First-principles data

## monoclinic (P21/c) ZrO2 with Sr on 3.12% of the cation sites and compensating vacancies on 1.56% of the O sites, clamped to the polar phase's (001) plane at -1% biaxial strain, in its own lowest orientation, one quasi-random Zr31SrO63 cell
r²SCAN+rVV10 results
average Bader charge of Sr: 1.59 e
average Bader charge of Zr: 2.67 e
average Bader charge of O: -1.34 e

## antipolar orthorhombic (Pbca) HfO2 with Sr on 3.12% of the cation sites and compensating vacancies on 1.56% of the O sites, clamped to the polar phase's (111) plane at -2% biaxial strain, in its own lowest orientation, one quasi-random Hf31SrO63 cell
r²SCAN+rVV10 results
average Bader charge of Sr: 1.59 e
average Bader charge of Hf: 2.72 e
average Bader charge of O: -1.36 e